DFT results

Compound; Space group; Case; observed; Functional; Remark; Result
In4Sn3O12; P-1, no. 2; iodine interstitial defect; -; a hydrogen-like model (on r²SCAN's band mass); a hydrogen-like estimate; E_C − E_D 0.01 eV
inverse spinel Zn2SnO4; Imma, no. 74; -; Zn2SnO4 (spinel, Fd-3m): density = 6.393 g/cm³ (X-ray density); r²SCANh; -; "calculated minimum direct band gap 2.57 eV; crystal density 6.47 g/cc; formation energy with respect to competing phases 19 meV per atom"
RbGdCdSe3; Cmcm, no. 63; -; -; r²SCAN+rVV10; -; net magnetic moment μ 0.00 μB per atom
AgZn2BO4; I-42m, no. 121; neutral oxygen vacancy; -; r²SCAN+rVV10; -; total magnetic moment change ΔM upon vacancy formation 0.00 μ_B
Ba8Bi5Te; I-4, no. 82; -; -; r²SCAN+rVV10; -; net magnetic moment μ 0.00 μB per atom
Sm3RuGa3; Cmcm, no. 63; -; -; r²SCAN+rVV10; -; "G 43 GPa; Young's modulus of elasticity 109 GPa"
Mg18Zn8TiO27; R-3m, no. 166; -; -; r²SCANh; -; average volume per atom 9.4 Å^3/atom
RbPdCd3; Imma, no. 74; (001) slab; -; r²SCAN+rVV10; -; E_vac − E_F 2.90 eV
12R-PbI2; R-3m; -; PbI2 (P-3m1): band gap = 2.4 eV (approximate), band gap = 2.32 eV (298 K, direct); HSE06; -; "calculated minimum direct band gap 2.95 eV; calculated energy gap including spin-orbit interaction 2.06 eV"
Sr2CeO4; Pbam; (101) surface; -; r²SCAN; -; γ_surf 0.94 J/m2
ScZr2Sn; Cmcm; -; -; r²SCAN; -; net magnetic moment μ 0.00 μB per atom
Zr6P2O; C2/m; (310) surface; -; RPBE; -; "H adsorption energy (RPBE) -1.18 eV; DFT-RPBE OH adsorption energy -1.90 eV; ΔE_H* − ΔE_OH* from RPBE 0.72 eV"
CsTbCdTe3; Cmcm, no. 63; -; -; r²SCAN+rVV10; 4f levels left out; calculated energy band gap 1.81 eV
Ni4Ta2O9; Pbcn, no. 60; -; -; r²SCAN; -; formation energy from the elements -2.07 eV per atom
Sc5Pt2; Ibam, no. 72; -; -; r²SCAN; -; formation energy from the elements -0.87 eV per atom
Sc2ZrN3; Immm, no. 71; argon interstitial defect; -; r²SCAN; -; "single-atom argon binding energy in the host -12.28 eV; relaxation volume Ω_rel of an interstitial argon atom 27.1 Å^3; M_tot(host cell + one Ar atom) − M_tot(host cell) 0.00 μ_B"
PrB2O4Cl; P-1, no. 2; -; -; HSE06 with spin-orbit coupling where it matters, at 300 K; without spin-orbit coupling; m*_DOS,h (HSE06) 6.69 mₑ
wolframite-type MgMoO4; P2/c; (110) surface; -; r²SCAN; -; γ_surf 0.70 J/m2
Na3SnO3(NH2); P-1, no. 2; -; -; r²SCAN; -; formation energy from the elements -1.21 eV per atom
C54-TiSi2; -; (111) slab; -; BEEF-vdW, on RPBE's structures; -; "BEEF-vdW hydrogen adsorption energy E_ads -0.14 eV; ΔE_CO* (BEEF-vdW) -1.05 eV; hydrogen adsorption energy minus CO adsorption energy calculated with the BEEF-vdW functional 0.92 eV"
CuCd2BSe4; I-42m, no. 121; -; -; r²SCAN+rVV10; -; average volume per atom 22.1 Å^3/atom
VAl10; Fd-3m; -; -; r²SCAN; -; "G 49 GPa; Young's modulus of elasticity 126 GPa"
Mg2SnSe4; I-4; -; -; r²SCAN+rVV10; -; calculated energy band gap 1.85 eV
BaAuGa; P6_3/mmc, no. 194; (10-12) slab; -; r²SCAN; -; E_vac − E_F 2.88 eV